At the PET-MAD-S 1.6 (machine-learned potential) level, Ge4SSe2Te in I-4m2 shows an energy of formation of -0.1 eV per atom.
According to PET-OMat-S (machine-learned potential), Au4Cu3Ni in Pmmm, orthorhombic has a shear modulus (Hill average) of 27.76 GPa, a Young's modulus (Hill average) of 78.29 GPa, a Poisson's ratio (Hill average) of 0.410, a longitudinal speed of sound in a polycrystal of 3.527 km/s, a transverse speed of sound in a polycrystal of 1.378 km/s and an elastic Debye temperature of 189.7 K.
At the r2SCAN level, FeTa6V in Cmmm, orthorhombic shows a density of states within about 0.4 eV of the Fermi level of 0.996 states/eV per atom, a spin polarisation near the Fermi level of -5.48 %, a largest spin moment on one atom of 1.431 μB and an energy relative to the I4/mmm order of -23.79 meV/atom.
At the rMGGAC level, FeLa2P3Rh4 in P-4m2, tetragonal shows a density of states within about 0.2 eV of the Fermi level of 0.525 states/eV per atom, a spin polarisation near the Fermi level of -35.93 % and a largest spin moment on one atom of 3.073 μB.
According to PBEsol, AlCoIrMn in P4/nmm, tetragonal has a volume of 12 Å³ per atom.
At the MACE-MPA-0 (machine-learned potential) level, Co2CuMo in I4/mmm, tetragonal shows an elastic constant C44 of 142.0 GPa, a Poisson's ratio (Hill average) of 0.298, a longitudinal speed of sound in a polycrystal of 6.348 km/s, a transverse speed of sound in a polycrystal of 3.406 km/s and an elastic Debye temperature of 495.5 K.
At the r²SCAN+rVV10 level, Pt2Se3Te3Ti in P3m1, trigonal shows an energy of formation of -0.6 eV per atom.
According to r2SCAN, Ag2AuSn4 in C2/m, monoclinic (+1.5% biaxial strain in the (001) plane) has a density of states within about 0.2 eV of the Fermi level of 0.393 states/eV per atom, an energy relative to the unstrained cell of 3.015 meV/atom and a mean in-plane stress, positive in tension of 1.321 GPa.
At the HSE06 level, Cu2HgSnS2Se2 in Ama2 (remark: doubtful: it includes the strain energy of another functional's geometry) shows an energy relative to the Fmm2 order of 21.71 meV/atom.
At the HSE06 level, Pt2Pb3 in P-3m1 shows a volume of 24 Å³ per atom.
According to PBEsol, LiBa2AgAs2 in P-6m2 has an elastic constant C33 of 63.46 GPa, an elastic constant C44 of 30.27 GPa, a Poisson's ratio (Hill average) of 0.223, a longitudinal speed of sound in a polycrystal of 3.948 km/s, a transverse speed of sound in a polycrystal of 2.358 km/s and an elastic Debye temperature of 260.6 K.
At the PET-OMat-S (machine-learned potential) level, Cu2Mg3Mn3 in Immm, orthorhombic shows a bulk modulus of 62 GPa.
According to PET-OMat-S (machine-learned potential), Ni2O10P2U in P-1, triclinic has a bulk modulus of 95 GPa.
At the r2SCAN level, Ca2Ge2Ni in C2/m, monoclinic shows a volume of 21 Å³ per atom.
At the HSE06 level, MgO3Ti in R-3, rhombohedral (R-3 order with 62% unlike pairs) shows a volume of 10 Å³ per atom.
According to optB88-vdW, HgMg2Se2Te in Cm, monoclinic has a mean electron mass of 0.14 electron masses.
According to r2SCAN, Mg3N4W in C2/m, monoclinic (+0.5% biaxial strain in the (001) plane) has a hole mass (harmonic mean over directions) of 0.806 m_e, an energy relative to the unstrained cell of 0.184 meV/atom and a mean in-plane stress, positive in tension of 0.661 GPa.
At the MS-PBEl level, chalcopyrite BCuSe2 in I-42d, tetragonal (at 6 GPa) shows a mean electron mass of 0.41 electron masses.
At the r²SCAN+D3(BJ) level, Hf2NbS8Zr in P3m1, trigonal (at 8 GPa) shows a lattice constant a of 3.473 Å, a lattice constant c of 21.64 Å, a density of 5.861 g/cm³, a mean distance to the nearest neighbour of 2.488 Å, a shortest distance from Zr to its first shell of neighbours of 2.504 Å and a longest distance from Zr to its first shell of neighbours of 2.507 Å.
According to HSE06, Pb7SSe4Te2 in R-3m, rhombohedral has a computed band gap of 0.9 eV.
At the evGW@r²SCAN level, AuO2Sr in C2/m, monoclinic (-1.5% uniaxial strain along [010]) shows a computed band gap of 3.7 eV.
According to PET-OMat-S+D3(BJ) (machine-learned potential), BeCd5Se4Te2 in P3m1, trigonal has a volume of 29 Å³ per atom.
According to r2SCAN, ErGa4LuNi2 in Amm2, orthorhombic has a density of states within about 0.2 eV of the Fermi level of 0.571 states/eV per atom, a spin polarisation near the Fermi level of -41.25 % and a largest spin moment on one atom of 2.915 μB.
According to r²SCAN+rVV10, PtS10Sn4 in C2/m, monoclinic has a hole mass (harmonic mean over directions) of 1.452 m_e.
According to SCAN0, C28H12F4N4O2S2 in P-1 (at 1 GPa) has a computed smallest direct gap of 1.537 eV.
According to r2SCAN, C3TaVW2 in R3m, rhombohedral has an energy of formation of -0.2 eV per atom.
At the TM level, Al4Pt2Ti in R-3m, rhombohedral shows a density of states within about 0.2 eV of the Fermi level of 0.532 states/eV per atom, a spin polarisation near the Fermi level of 60.85 % and a largest spin moment on one atom of 0.545 μB.
According to HSE06+D3, C5H5N3S in P-1 has a mean electron mass of 2.03 electron masses.
At the LDA level, As2KMg4P in P4/mmm, tetragonal (at 4 GPa) (remark: doubtful) shows a hole mass (harmonic mean over directions) of 0.539 m_e.
According to PBEsol+DMFT, CrMo2N4Ru in P3m1, trigonal (P3m1 order with 9% unlike pairs) has a largest lasting moment of a d shell in the paramagnet of 1.113 μB, a largest instantaneous moment of a d shell of 2.147 μB and a mass enhancement of the quasiparticles of 1.813.
According to HSEsol, Sr3Fe2O4Br2 in I4/mmm has a volume of 17 Å³ per atom.
At the TASK level, C10H8I2N2Pd in C2/c (remark: doubtful) shows a mean electron mass of 2.64 electron masses.